DFT results

BaCuSe2O6 (space group Pmn21) by HSE06 → calculated Eg^dir 3.80 eV
MgGa2HfO6 (space group R3) by HSE06 → calculated Eg^dir 5.48 eV, calculated band gap including spin-orbit coupling 5.41 eV, calculated direct gap Eg,dir with spin-orbit coupling included 5.45 eV